DFT (r2SCAN) gives CaRh2As2 [I4/mmm, No. 139] a ħω_p of 3.05 eV, an rms Fermi velocity ⟨v_F²⟩^(1/2) of 3.66 ×10⁵ m/s, a product of resistivity and mean free path of 21.6 ×10⁻¹⁶ Ω m², an ωp,min of 2.63 eV, a plasma frequency along the direction where it is highest of 3.74 eV and a resistivity–mean free path product along the best axis of 18.0 ×10⁻¹⁶ Ω m². DFT (r2SCAN) gives Rh2Zn6Ga [C2/m, No. 12] a ħω_p of 5.83 eV, an rms Fermi velocity ⟨v_F²⟩^(1/2) of 7.89 ×10⁵ m/s, a product of resistivity and mean free path of 11.8 ×10⁻¹⁶ Ω m², an ωp,min of 4.94 eV, a plasma frequency along the direction where it is highest of 7.15 eV and a resistivity–mean free path product along the best axis of 8.47 ×10⁻¹⁶ Ω m². DFT (r2SCAN) gives Sc6GeSi2Se3 [C2/m, No. 12] a ħω_p of 2.53 eV, an rms Fermi velocity ⟨v_F²⟩^(1/2) of 5.59 ×10⁵ m/s, a product of resistivity and mean free path of 44.2 ×10⁻¹⁶ Ω m², an ωp,min of 2.28 eV, a plasma frequency along the direction where it is highest of 2.69 eV and a resistivity–mean free path product along the best axis of 39.5 ×10⁻¹⁶ Ω m². DFT (r2SCAN) gives LaScIr [P4/nmm, No. 129] a ħω_p of 4.23 eV, an rms Fermi velocity ⟨v_F²⟩^(1/2) of 3.85 ×10⁵ m/s, a product of resistivity and mean free path of 11.2 ×10⁻¹⁶ Ω m², an ωp,min of 3.78 eV, a plasma frequency along the direction where it is highest of 5.01 eV and a resistivity–mean free path product along the best axis of 8.50 ×10⁻¹⁶ Ω m². DFT (r2SCAN) gives EuAuIn4 [Cmcm] a ħω_p of 3.84 eV, an rms Fermi velocity ⟨v_F²⟩^(1/2) of 6.51 ×10⁵ m/s, a product of resistivity and mean free path of 23.6 ×10⁻¹⁶ Ω m², an ωp,min of 3.49 eV, a plasma frequency along the direction where it is highest of 4.18 eV and a resistivity–mean free path product along the best axis of 21.3 ×10⁻¹⁶ Ω m². DFT (r2SCAN) predicts that Ti4O3N [Pm-3m] has a ħω_p of 6.43 eV, an rms Fermi velocity ⟨v_F²⟩^(1/2) of 5.15 ×10⁵ m/s, a product of resistivity and mean free path of 6.30 ×10⁻¹⁶ Ω m² and a transport spin polarization Pt of -1 %. DFT (r2SCAN) gives FeCo2CuN [P4/mmm, No. 123] a ħω_p of 3.71 eV, an rms Fermi velocity ⟨v_F²⟩^(1/2) of 3.05 ×10⁵ m/s, a product of resistivity and mean free path of 12.5 ×10⁻¹⁶ Ω m², an ωp,min of 3.32 eV, a plasma frequency along the direction where it is highest of 4.39 eV and a resistivity–mean free path product along the best axis of 7.96 ×10⁻¹⁶ Ω m². DFT (r2SCAN) gives Ta2Mn3Fe [P6_3/mmc, No. 194] a ħω_p of 1.95 eV, an rms Fermi velocity ⟨v_F²⟩^(1/2) of 1.62 ×10⁵ m/s, a product of resistivity and mean free path of 23.0 ×10⁻¹⁶ Ω m², an ωp,min of 1.81 eV, a plasma frequency along the direction where it is highest of 2.19 eV and a resistivity–mean free path product along the best axis of 18.7 ×10⁻¹⁶ Ω m².